{"compound": "P42/nmc tetragonal modification of ZrO2", "system": "film constrained in plane to the (011) net of the polar phase, biaxially strained by +2%, in its own energetically favored orientation", "method": "LDA", "remark": "the same calculation in r2SCAN+rVV10 missed its lab check", "relative energy with respect to the ferroelectric Pca2_1 film [meV per formula unit]": 40.4}
{"compound": "noncentrosymmetric orthorhombic Pca2₁ polymorph of Hf0.5Zr0.5O2", "system": "in-plane cell vectors of the polar phase's (011) plane scaled by -3% biaxial strain, own orientation of lowest energy, one special quasi-random Hf16Zr16O64 cell", "method": "r²SCAN", "remark": "not checked against measurements", "relative energy with respect to the ferroelectric Pca2_1 film [meV per formula unit]": 0.0}
{"compound": "Ga-substituted Pbca ZrO2 (antipolar orthorhombic), Ga/(all cations) = 6.25%, compensating O vacancy site fraction = 1.56%", "system": "in-plane cell vectors of the polar phase's (001) plane scaled by +2% biaxial strain, own orientation of lowest energy, one special quasi-random Zr30Ga2O63 cell", "method": "GGA-PBEsol", "remark": "not checked against measurements", "relative energy with respect to the ferroelectric Pca2_1 film [meV per formula unit]": 1.4}
{"compound": "Be-substituted Pbca HfO2 (antipolar orthorhombic), Be/(all cations) = 3.12%, compensating O vacancy site fraction = 1.56%", "system": "in-plane cell vectors of the polar phase's (111) plane scaled by +2% biaxial strain, own orientation of lowest energy, one special quasi-random Hf31BeO63 cell", "method": "HSE06 on r2SCAN+rVV10 geometries", "remark": "not checked against measurements", "relative energy with respect to the ferroelectric Pca2_1 film [meV per formula unit]": 11.8}
{"compound": "La-substituted Pbca HfO2 (antipolar orthorhombic), La/(all cations) = 6.25%, compensating O vacancy site fraction = 1.56%", "system": "in-plane cell vectors of the polar phase's (111) plane scaled by 0% biaxial strain, own orientation of lowest energy, one special quasi-random Hf30La2O63 cell", "method": "LDA", "remark": "not checked against measurements", "relative energy with respect to the ferroelectric Pca2_1 film [meV per formula unit]": -11.1}
{"compound": "m-Hf0.5Zr0.5O2 (space group P21/c) with uncompensated oxygen vacancies at 1.56% of oxygen sites", "system": "in-plane cell vectors of the polar phase's (111) plane scaled by +2% biaxial strain, own orientation of lowest energy, one special quasi-random Hf16Zr16O63 cell", "method": "r²SCAN", "remark": "not checked against measurements", "relative energy with respect to the ferroelectric Pca2_1 film [meV per formula unit]": -17.4}
{"compound": "indium-doped ZrO2, monoclinic P21/c polymorph, 6.25% cation-site substitution, 1.56% of O sites vacant as compensation", "system": "in-plane cell vectors of the polar phase's (001) plane scaled by 0% biaxial strain, own orientation of lowest energy, one special quasi-random Zr30In2O63 cell", "method": "LDA", "remark": "not checked against measurements", "relative energy with respect to the ferroelectric Pca2_1 film [meV per formula unit]": -31.3}
{"compound": "Y-substituted Pbca HfO2 (antipolar orthorhombic), Y/(all cations) = 6.25%, compensating O vacancy site fraction = 1.56%", "system": "in-plane cell vectors of the polar phase's (111) plane scaled by -1% biaxial strain, own orientation of lowest energy, one special quasi-random Hf30Y2O63 cell", "method": "LDA", "remark": "not checked against measurements", "relative energy with respect to the ferroelectric Pca2_1 film [meV per formula unit]": -10.7}
{"compound": "strontium-doped Hf0.5Zr0.5O2, monoclinic P21/c polymorph, 6.25% cation-site substitution, 3.12% of O sites vacant as compensation", "system": "in-plane cell vectors of the polar phase's (001) plane scaled by 0% biaxial strain, own orientation of lowest energy, one special quasi-random Hf15Zr15Sr2O62 cell", "method": "r²SCAN", "remark": "not checked against measurements", "relative energy with respect to the ferroelectric Pca2_1 film [meV per formula unit]": -23.4}
{"compound": "polar orthorhombic Hf0.5Zr0.5O2 (space group 29) with a cation-site Ce fraction of 12.5%", "system": "in-plane cell vectors of the polar phase's (001) plane scaled by 0% biaxial strain, own orientation of lowest energy, one special quasi-random Hf14Zr14Ce4O64 cell", "method": "LDA", "remark": "not checked against measurements", "relative energy with respect to the ferroelectric Pca2_1 film [meV per formula unit]": 0.0}